At the HISS+SOC level, the (100) surface of YPdAs [Pnma] (3.5 Å film) shows an ionization potential of 2.6 eV.
At the vdW-DF3-opt1 level, the (110) surface of Rb2KRhF6 [Fm-3m] (12.6 Å film) shows an ionization potential of 4.5 eV.